Simulation summary

compound & system & theory & remark & In 1s BE shift (initial state only) vs. mean In BE of the defect-free film [eV] & In 1s BE shift (initial state only, same atom, defective minus pristine) [eV] \\
\hline
amorphous In-Ga-Zn oxide (In:Ga:Zn = 3:1:2) & In atom (bonded to 5 O; 2.84 Å from the defect) at an O vacancy with one H 4.0 Å away (charge -1; as H on metal; the missing O was bonded to 2 In and 2 Zn; the metals nearest to the vacant site are In at 1.3 Å, In at 1.7 Å, In at 2.8 Å, Zn at 3.8 Å and Ga at 3.8 Å) & r2SCAN & not checked against measurements; a learned potential made the glass; metals trap two of the electrons, and in HSE06 such forms are almost never as stable as charge +1; without the cell's charged background, about 0.2 eV higher per unit of positive charge; with the core hole its sign may differ & 0.01 & 0.03 \\
amorphous 3:2:1 indium-gallium-zinc oxide & In atom (bonded to 5 O; 3.14 Å from the defect) at interstitial H (charge +1; as a hydroxyl; nearest metals Ga at 2.5 Å, In at 2.7 Å, Zn at 2.8 Å, Ga at 3.1 Å and In at 3.1 Å) & r2SCAN & not checked against measurements; a learned potential made the glass; includes a lasting rearrangement of the glass; without the cell's charged background, about 0.2 eV higher per unit of positive charge; with the core hole its sign may differ & 0.35 & 0.10 \\
amorphous In-Ga-Zn oxide (In:Ga:Zn = 3:1:1) & In atom (bonded to 5 O and 1 H; to 5 O without the defect; 2.03 Å from the defect) at interstitial H (charge -1; as H on metal; nearest metals In at 1.8 Å, In at 2.0 Å, Ga at 3.2 Å, Zn at 3.3 Å and Ga at 3.5 Å) & r2SCAN & not checked against measurements; a learned potential made the glass; usually not the lowest form at this charge; without the cell's charged background, about 0.2 eV higher per unit of positive charge; with the core hole its sign may differ & -0.49 & -0.11 \\
indium gallium oxide (amorphous, 1 In per 1 Ga) & In atom (bonded to 6 O; to 5 O without the defect; 3.65 Å from the defect) at an O vacancy with one H 2.1 Å away (charge -1; as H on metal; the missing O was bonded to 3 Ga; the metals nearest to the vacant site are Ga at 1.7 Å, In at 1.7 Å, Ga at 2.7 Å, Ga at 3.3 Å and Ga at 3.4 Å) & r2SCAN & not checked against measurements; a learned potential made the glass; metals trap two of the electrons, and in HSE06 such forms are almost never as stable as charge +1; includes a lasting rearrangement of the glass; without the cell's charged background, about 0.2 eV higher per unit of positive charge; with the core hole its sign may differ & -0.18 & -0.33 \\
amorphous 2:3:1 indium-gallium-zinc oxide & In atom (bonded to 4 O; to 5 O without the defect; 2.37 Å from the defect) at an O vacancy holding one H (charge +1; as H on metal; the missing O was bonded to 2 In and 2 Ga; nearest metals Ga at 1.9 Å, Ga at 2.2 Å, In at 2.4 Å, In at 2.4 Å and Zn at 3.5 Å) & r2SCAN & not checked against measurements; a learned potential made the glass; without the cell's charged background, about 0.2 eV higher per unit of positive charge; with the core hole its sign may differ & 0.76 & 0.48 \\
amorphous 1:3:2 indium-gallium-zinc oxide & In atom (bonded to 5 O; to 6 O without the defect; 2.15 Å from the defect) at an O vacancy (charge +2; the missing O was bonded to 1 In, 2 Ga and 1 Zn; nearest metals In at 2.1 Å, Zn at 2.3 Å, Ga at 2.4 Å, Ga at 2.4 Å and In at 2.8 Å) & r2SCAN & not checked against measurements; a learned potential made the glass; without the cell's charged background, about 0.2 eV higher per unit of positive charge; with the core hole its sign may differ & 0.17 & 0.20 \\
amorphous 2:1:3 indium-gallium-zinc oxide & In atom (bonded to 5 O; 2.47 Å from the defect) at an O vacancy with two H 3.6 and 3.9 Å away (charge +2; as one H on metal and a hydroxyl; the missing O was bonded to 1 In and 3 Zn; the metals nearest to the vacant site are Zn at 1.7 Å, Zn at 2.2 Å, Zn at 2.2 Å, In at 2.5 Å and Zn at 3.0 Å) & r2SCAN & not checked against measurements; a learned potential made the glass; without the cell's charged background, about 0.2 eV higher per unit of positive charge; with the core hole its sign may differ & 0.20 & 0.18 \\
indium gallium oxide (amorphous, 2 In per 1 Ga) & In atom (bonded to 6 O; 3.01 Å from the defect) at an O vacancy with one H 4.3 Å away (charge -1; as H on metal; the missing O was bonded to 2 In and 1 Ga; the metals nearest to the vacant site are In at 1.8 Å, In at 2.0 Å, In at 2.2 Å, In at 2.3 Å and In at 3.8 Å) & r2SCAN & not checked against measurements; a learned potential made the glass; it may ionize in a larger cell; metals trap two of the electrons, and in HSE06 such forms are almost never as stable as charge +1; without the cell's charged background, about 0.2 eV higher per unit of positive charge; with the core hole its sign may differ & -0.10 & -0.01 \\
indium zinc oxide (amorphous, 5 In per 1 Zn) & In atom (bonded to 5 O; 3.54 Å from the defect) at an O vacancy (charge 0; the missing O was bonded to 2 In and 1 Zn; nearest metals In at 1.2 Å, In at 2.1 Å, Zn at 2.2 Å, Zn at 3.1 Å and In at 3.4 Å) & r2SCAN & not checked against measurements; a learned potential made the glass; with the core hole its sign may differ & 0.19 & 0.06 \\
amorphous 5:1:3 indium-gallium-zinc oxide & In atom (bonded to 5 O; to 4 O without the defect; 3.30 Å from the defect) at an O vacancy (charge +2; the missing O was bonded to 2 In and 2 Zn; nearest metals Zn at 2.4 Å, In at 2.6 Å, Zn at 2.6 Å, In at 2.7 Å and In at 3.3 Å) & r2SCAN & not checked against measurements; a learned potential made the glass; includes a lasting rearrangement of the glass; without the cell's charged background, about 0.2 eV higher per unit of positive charge; with the core hole its sign may differ & -0.29 & -0.38 \\
amorphous In-Ga oxide (In:Ga = 3:1) & In atom (bonded to 6 O; 3.58 Å from the defect) at an O vacancy holding one H (charge -1; as H on metal; the missing O was bonded to 3 In and 1 Ga; nearest metals Ga at 1.7 Å, In at 1.9 Å, In at 2.4 Å, In at 2.5 Å and In at 3.6 Å) & r2SCAN & not checked against measurements; a learned potential made the glass; it may ionize in a larger cell; metals trap two of the electrons, and in HSE06 such forms are almost never as stable as charge +1; without the cell's charged background, about 0.2 eV higher per unit of positive charge; with the core hole its sign may differ & 0.15 & 0.07 \\
amorphous 4:1:1 indium-gallium-zinc oxide & In atom (bonded to 5 O; 3.30 Å from the defect) at interstitial H (charge -1; as H on metal; nearest metals Zn at 1.7 Å, In at 1.8 Å, Ga at 2.8 Å, In at 3.3 Å and In at 3.4 Å) & r2SCAN & not checked against measurements; a learned potential made the glass; usually not the lowest form at this charge; without the cell's charged background, about 0.2 eV higher per unit of positive charge; with the core hole its sign may differ & -0.28 & 0.15 \\